Computed values

When Hf at the Si position adjacent to C at the Si position in β-silicon nitride [P6_3/m] (charge -2) is calculated with r2SCAN (remark: such values missed their lab check), the N 1s binding energy shift relative to defect-free bulk in the initial-state approximation (single atom 3.2 Å from the defect centre) is -1.33 eV, the Si 2p binding energy shift relative to defect-free bulk in the initial-state approximation (single atom 3.3 Å from the defect centre) is -1.78 eV, the initial-state N 1s core-level binding-energy shift relative to the perfect crystal (single atom 3.4 Å from the defect center, lower value of the 2 inequivalent sites at that distance) is -1.57 eV, the initial-state chemical shift of the nitrogen 1s binding energy, referenced to the perfect lattice, for the atom with the higher value of 2 distinct kinds lying 3.4 Å from the centre of the defect is -1.50 eV, the initial-state Si 2p core-level binding-energy shift relative to the perfect crystal (single atom 3.5 Å from the defect center, lower value of the 2 inequivalent sites at that distance) is -1.04 eV and the initial-state chemical shift of the silicon 2p binding energy, referenced to the perfect lattice, for the atom with the higher value of 2 distinct kinds lying 3.5 Å from the centre of the defect is -0.86 eV. We ran HSE06 ΔSCF on r2SCAN+rVV10 geometries on an N atom (in C2H6N; bonded to H and 2 C, and to Al of the surface) of reacted Sn(NMe2)4 (split into C4H12N2Sn (on Al and N), C2H6N (on Al and N) and C2H6N (on Al)) on bare AlN (10-10) substrate (coverage 0.59 per nm²) (remark: not checked against measurements; other products may be lower) and found that its ΔEB(N 1s) vs. gas-phase Sn[N(CH3)2]4 (N bonded to 2 C and Sn) is 1.92 eV. We ran LAK on r2SCAN geometries on an O atom (bonded to 1 Ga and 2 Zn at 1.81 to 1.99 Å) in Ga-Zn-O in the amorphous phase (Ga:Zn at. ratio 1:5) (defect-free, quenched sample 7) (remark: such values missed their lab check; a learned potential made the glass) and found that its ¹⁷O quadrupole coupling constant (C_Q) is 3.67 MHz. We ran ωB97X-D3(BJ) on gaseous TiCl2F2 and found that its dipole moment is 0.16 D. When adsorbed TaCl5 on fluorinated bixbyite-phase Y2O3(111) with a bridging F density of 3.1 nm⁻² (coverage 0.52 per nm², intact) is calculated with r2SCAN+rVV10 (remark: not checked against measurements), the energy of adsorption, negative when adsorption is favorable is -3.24 eV. We ran ωB97X-D3(BJ) on gaseous Ti(OMe)4(SMe2)⁺ (doublet, cation of: (dimethyl sulfide)tetramethoxotitanium) and found that its maximum O-Ti-S angle is 141 deg. When Ge on Si's site next to N on Si's site in diamond cubic Si [Fd-3m] (net spin 1 μB at charge 0 and 0 μB at charge -1) is calculated with r2SCAN + one-dimensional multiphonon theory with HSE06 coupling (remark: from an extrapolated curve; other routes probably dominate; such values missed their lab check badly, and real capture can be far faster), the direct non-radiative multiphonon capture cross-section for holes at room temperature, defect initially in charge state -1 is 1.5e-15 cm². When an O atom (bonded to 2 Ga and 2 Zn; 2.57 Å from the defect) at an O vacancy (charge +2; the missing O was bonded to 1 In, 1 Ga and 2 Zn; nearest metals Zn at 2.1 Å, Zn at 2.3 Å, In at 2.4 Å, Ga at 2.4 Å and Zn at 3.3 Å) in amorphous In-Ga-Zn-O (In:Ga:Zn = 2:1:3) is calculated with r2SCAN (remark: not checked against measurements; a learned potential made the glass; without the cell's charged background, about 0.2 eV higher per unit of positive charge; with the core hole its sign may differ), the ΔEB(O 1s, initial state) with respect to the pristine-film O average is 1.23 eV and the O 1s binding energy shift without final-state effects, relative to the same atom in the absence of the defect is 0.99 eV. We ran B2GP-PLYP-D3(BJ)//ωB97X-D3(BJ) on the gas-phase dissociation IrCp(vtms) → Ir(vtms) + Cp (vtms: vinyltrimethylsilane) (remark: not checked against measurements) and found that its 0 K bond dissociation energy is 4.46 eV. We ran RPBE//rev-vdW-DF2 on RhCl(CO)2(ads) → RhCl(CO)(ads) + CO(ads) on H-covered Rh(211), initial H coverage 11.2 atoms nm⁻² (1.07 nm² cell) (remark: the barrier may be too high, as the path starts above the reactants' lowest state; any barrier to entering the layer is left out) and found that its apparent activation energy relative to the gas-phase reactant is -1.64 eV. We ran r2SCAN on Mg on Zr's site in monoclinic ZrO2 [P21/c] (net spin 1 μB at charge +1 and 0 μB at charge 0) (remark: the same atoms are lower as another defect; the host also self-traps holes; such energies were too low in their lab check) and found that its vertical optical ionization energy, hole to the valence band, initial charge state +1 is 1.44 eV. We ran DD-RSH-CAM on Rh at the Mo position in 2H-molybdenum ditelluride and found that its no-phonon line energy for hole trapping by the defect in charge state -1 is 0.64 eV.